clean Mo(110) surface, surface Mo atom (bonded to 10 Mo, and to O of the adsorbate; level with the adsorbate-free surface's top heavy atom; one of 2 alike) beside reacted SO2 (split into 2 × O (on Mo) and S (on Mo)), coverage 0.89 per nm²
functional: RPBE ΔSCF on r²SCAN+rVV10 geometries
remark: other products may be lower
BE(Mo 3d5/2) relative to the Fermi edge with single-line experimental calibration: 227.85 eV
Mo 3d5/2 chemical shift referenced to the substrate's own Mo 3d5/2 line: -0.05 eV